Computed values

## GdHg3 [P63/mmc], (10-10) surface
DFT-PBEsol results
surface energy γ: 0.7 J/m^2

## LiGeCl3 [R3c], (10-11) surface
r2SCAN+rVV10 results
surface energy γ: 0.2 J/m^2

## GaS (gallium monosulfide) [#166], (0001) face
r2SCAN+rVV10 results
surface energy γ: 0.1 J/m^2

## IrCu3 [#62], (010) face
DFT-r2SCAN results
surface energy γ: 1.8 J/m^2

## MnFe7 [#139], (101) face
DFT-r2SCAN results
surface energy γ: 2.4 J/m^2

## TiCoSi [#62], (210) face
DFT-r2SCAN results
surface energy γ: 2.4 J/m^2

## Zn3(AsO4)2·4H2O [#2], (100) face
r2SCAN+rVV10 results
surface energy γ: 0.6 J/m^2

## Fe7Co2 [#164], (01-12) face
DFT-r2SCAN results
surface energy γ: 2.7 J/m^2

## K2GeOS2 [C2/m], (20-1) surface
DFT-r2SCAN results
surface energy γ: 0.2 J/m^2

## Ba2TeF2 [#139], (001) face
DFT-r2SCAN results
surface energy γ: 0.6 J/m^2

## Ag3PS4 (silver orthothiophosphate) [#121], (112) face
DFT-r2SCAN results
surface energy γ: 0.3 J/m^2

## Zr3TaSi2 [#42], (131) face
DFT-r2SCAN results
surface energy γ: 2.2 J/m^2